Simulation summary

TaGa2Al (I4/mmm), (100) surface, 11.4 Å film by r²SCAN => work function 4.31 eV